DFT results

crystal & space group & system & theory & remark & result \\
\hline
monoclinic gallium oxide & - & Li_Ga-In_Ga, charge -1, spin 1/2, on the Ga site with 4 O at a mean 1.84 Å and the Ga site with 6 O at a mean 2.00 Å, about C1 symmetry, nucleus: Ga with 4 O at 1.78 to 1.88 Å, 3.23 Å from the atom with the most spin & DFT-HSE06 & the isotropic part lacks core polarization & ⁶⁹Ga A-tensor eigenvalue of least magnitude -6.80 MHz; intermediate-magnitude principal value of the ⁶⁹Ga hyperfine tensor -8.01 MHz; largest-magnitude principal value of the ⁶⁹Ga hyperfine tensor -8.31 MHz \\
the reactant complex of the gas-phase protolysis MoBr4 + CH3CH(CH3)OH → Mo(CH3CH(CH3)O)Br3 + HBr & - & triplet & ωB97M-V//ωB97X-D3(BJ) & not checked against measurements & enthalpy relative to the separated reactants at 298 K -80.6 kJ/mol \\
amorphous ternary oxide containing gallium and zinc in a mole ratio of 1 to 5 & - & Zn atom (bonded to 4 O; 3.28 Å from the defect) at interstitial H (charge +1; as a hydroxyl; nearest metals Zn at 2.3 Å, Zn at 2.5 Å, Zn at 2.5 Å, Zn at 2.6 Å and Zn at 2.7 Å) & DFT-r2SCAN & not checked against measurements; a learned potential made the glass; without the cell's charged background, about 0.2 eV higher per unit of positive charge; with the core hole its sign may differ & initial-state Zn 1s core-level binding energy shift relative to the Zn average in the defect-free film 0.22 eV; initial-state Zn 1s core-level binding energy shift relative to the same atom in the defect-free structure 0.10 eV \\
amorphous ternary oxide containing gallium and zinc in a mole ratio of 2 to 1 & - & O atom (bonded to 1 Ga and 3 Zn; 3.05 Å from the defect) at interstitial H (charge +1; as a hydroxyl; nearest metals Ga at 2.3 Å, Zn at 2.6 Å, Zn at 2.6 Å, Ga at 3.0 Å and Zn at 3.3 Å) & LAK on r2SCAN geometries & such values missed their lab check; a learned potential made the glass & NQCC C_Q for ¹⁷O -1.17 MHz \\
Hf replacing Si near the interface of HfO₂ on Si(001) & - & 8.1 Å into the Si from interface 2, the lower (001) face of Si against HfO2, at a site bonded to 4 Si & DFT-HSE06 & one site in one model; its depth differs with its charge & total spin magnetization in charge state +2 0.00 μ_B; length of the shortest bond formed by the Hf atom, with Si, charge state +2 2.565 Å; intrinsic atomic orbital (IAO) partial charge of Hf in charge state +2 0.54 e \\
amorphous ternary oxide containing indium and zinc in a mole ratio of 1 to 1 & - & Zn atom (bonded to 4 O; 3.42 Å from the defect) at an O vacancy holding two H (charge 0; as two H on metals; the missing O was bonded to 3 In; nearest metals In at 1.9 Å, In at 2.3 Å, In at 2.4 Å, Zn at 3.2 Å and Zn at 3.3 Å) & DFT-r2SCAN & such values missed their lab check; a learned potential made the glass; includes a lasting rearrangement of the glass & ⁶⁷Zn quadrupole coupling C_Q (eQV_zz/h) 13.5 MHz; η (EFG) 0.06 \\
cubic yttrium oxide & - & point defect Ni_Y, 6-coordinate Y site, mean Y–O bond length 2.28 Å, spin-only moments 2 μB (charge -1) and 1 μB (charge -2), charge -2 in a higher-lying local minimum & DD-r2SCAN & one vibration describes it poorly; from an extrapolated curve; such values missed their lab check & Huang–Rhys factor in charge state -2, starting from the geometry of charge state -1 83 \\
glassy InGaZnO₄ & - & H atom (neighbours Ga at 1.62 Å (which has 2 O), Zn at 1.75 Å (4 O); nearest O at 2.21 and 2.47 Å) at an O vacancy with one H 2.6 Å away (charge -1; as H on metal; the missing O was bonded to 1 In, 1 Ga and 1 Zn; the metals nearest to the vacant site are In at 1.5 Å, Ga at 1.6 Å, Ga at 2.6 Å, Ga at 3.5 Å and Ga at 3.6 Å) & LAK on r2SCAN geometries & such values missed their lab check, which had only other elements; a learned potential made the glass; the structure isn't a minimum in HSE06; metals trap two of the electrons, and in HSE06 such forms are almost never as stable as charge +1 & quadrupolar coupling C_Q(²H) 0.079 MHz; η (EFG) 0.33 \\
rutile TiO2 & P42/mnm & F on O's site next to F on O's site, charge 0, spin 1, about C2 symmetry, nucleus: O with 3 Ti at 1.87 to 2.03 Å, 2.03 Å from the atom with the most spin, mean of 2 alike & r2SCAN on HSE06 geometries & in a test radical the isotropic part was over 25% off the all-electron value & ¹⁷O isotropic hyperfine coupling constant 1.83 MHz; ¹⁷O anisotropic HFCC A_aniso (A∥ = A_iso + 2A_aniso) -0.99 MHz \\
diffusion of the interstitial O in bulk CoSi2 & - & - & DFT-PBEsol & the same calculation in r2SCAN missed its lab check & migration energy 0.89 eV \\
amorphous ternary oxide containing indium and zinc in a mole ratio of 1 to 2 & - & O atom (neighbours Zn at 1.98 Å (which has 4 O), In at 2.12 Å (5 O), In at 2.21 Å (4 O); 3.75 Å from the defect) at an O vacancy holding one H (charge -1; as H on metal; the missing O was bonded to 3 In and 1 Zn; nearest metals In at 2.2 Å, In at 2.2 Å, Zn at 2.3 Å, In at 2.3 Å and In at 3.1 Å) & DFT-r2SCAN & such values missed their lab check; a learned potential made the glass; it may ionize in a larger cell; metals trap two of the electrons, and in HSE06 such forms are almost never as stable as charge +1; the sign means little, as η is near 1 & NQCC C_Q for ¹⁷O 4.34 MHz; η (EFG) 0.71 \\
clean (110) surface of molybdenum & - & band of the scissor of CH2 bonded to two Mo and N (one mode per cell) at the reacting site after the step NMe2* → MeN=CH2* + H* (earlier: NMe2 is adsorbed alone), 1.1 nm² surface cell & r2SCAN+rVV10 & not checked against measurements; the product may have lower forms & IR band intensity per simulation cell (electric field along the surface normal) 2.4 km/mol \\